First-principles data

Crystal, Symmetry, Method, Highest polar longitudinal frequency [cm-1]
pyrochlore Lu2Ru2O7, -, PBEsol+U, 701
CaCrF4, I4/mcm, r²SCAN+U and HSE06, 582
Al2BiP (aluminum bismuth phosphide), "I-42d, #122", r²SCAN and r²SCAN+rVV10, 445
beta-dibarium titanate, -, DFT-r2SCAN, 822
Cs3CdH5 (cesium cadmium hydride), "I4/mcm, #140", DFT-r2SCAN, 1364
Ca5Si2N6, "C2/m, #12", DFT-r2SCAN, 907
Ba2NiPtO6 (barium nickel platinum oxide), "P-3m1, #164", r²SCAN+U, 628
melilite Sr2CoGe2O7, -, r²SCAN+U and HSE06, 863